DFT results

## Pca2₁ ZrO2 with Sc on 12.5% and Mo on 6.25% of the cation sites, σ = 0, Zr26Sc4Mo2O64 SQS (one configuration), monodomain, direction 1 = longest axis, direction 3 = +P defined from the fluorite structure
r2SCAN+rVV10 results
remark: not checked against measurements; uncertain, as one strain is very soft
piezoelectric constant d33: -3.2 pm/V
piezoelectric constant d31: -6.0 pm/V
piezoelectric constant d32: -3.6 pm/V
piezoelectric constant d15: -5.9 pm/V
piezoelectric constant d24: 8.3 pm/V

## polar o-HfO2 with 6.25% of the cations replaced by La, placed by filling adjacent cation planes normal to its b axis in turn, and 1.56% of the O sites vacant for compensation, zero external stress, Hf30La2O63 periodic cell, one domain, index 1 for the long axis and 3 for the polar axis, pointing along P relative to fluorite
r2SCAN+rVV10 results
remark: not checked against measurements
piezoelectric constant d33: -3.0 pm/V
piezoelectric constant d31: -3.7 pm/V
piezoelectric constant d32: -1.6 pm/V
piezoelectric constant d15: -4.4 pm/V
piezoelectric constant d24: 6.1 pm/V
piezoelectric constant d33,f of a clamped film (along c): -4.61 pm/V

## Pca2₁ Hf0.5Zr0.5O2 with Sc on 12.5% and Mo on 6.25% of the cation sites, σ = 0, Hf13Zr13Sc4Mo2O64 SQS (one configuration), monodomain, direction 1 = longest axis, direction 3 = +P defined from the fluorite structure
DFT (PBEsol) results
remark: not checked against measurements
piezoelectric constant d33: -2.6 pm/V
piezoelectric constant d31: -5.6 pm/V
piezoelectric constant d32: -2.7 pm/V
piezoelectric constant d15: -5.9 pm/V
piezoelectric constant d24: 8.7 pm/V
piezoelectric constant d33,f of a clamped film (along c): -4.86 pm/V

## orthorhombic Pca2_1 HfO2:Sr (3.12% of cation sites) with compensating vacancies on 1.56% and additional uncompensated vacancies on 3.12% of the O sites, σ = 0, Hf31SrO61 SQS (one configuration), monodomain, direction 1 = longest axis, direction 3 = +P defined from the fluorite structure
r2SCAN+rVV10 results
remark: not checked against measurements
piezoelectric constant d33: -2.9 pm/V
piezoelectric constant d31: -1.9 pm/V
piezoelectric constant d32: -2.1 pm/V
piezoelectric constant d15: -2.4 pm/V
piezoelectric constant d24: 5.9 pm/V
piezoelectric constant d33,f of a clamped film (along c): -4.15 pm/V